Calculated properties

monoclinic La2Mo4O15 in P2_1/c (+1% biaxial strain in the (001) plane, other dimensions held) was studied in HSE06 hybrid DFT, where its theoretical direct band gap equals 4.724 eV.
Within MS-PBEl, Pb4Sn2S3Se3 in Cm (-0.5% biaxial strain in the (100) plane) is found to have a theoretical direct band gap of 0.336 eV.
trigonal LaYSiN2O2 in P3m1 was studied in DD-r2SCANH, where its theoretical direct band gap equals 2.797 eV.
Within HSE06 hybrid DFT, RbLi3S2 in C2/m is found to have a theoretical direct band gap of 4.208 eV.
Within HSE06 hybrid DFT, tetragonal AgAuGa2Se4 in I-4 (+2.25% uniaxial strain along [100]) is found to have a theoretical direct band gap of 0.800 eV, a strain energy of 1.503 meV per atom and a uniaxial stress (+ tensile, − compressive) of 0.900 GPa.
Within GGA-PBEsol, trigonal Ba3As2S8 in P-3m1 (-1.5% biaxial strain in the (0001) plane) is found to have a theoretical direct band gap of 0.791 eV.
Within GGA-PBEsol, scheelite HfGeO4 (+2.4% biaxial strain in the (110) plane, other dimensions held) is found to have a theoretical direct band gap of 3.885 eV.
monoclinic Y3Al3Ta2O14 in C2 was studied in r2SCAN meta-GGA, where its theoretical direct band gap equals 4.018 eV.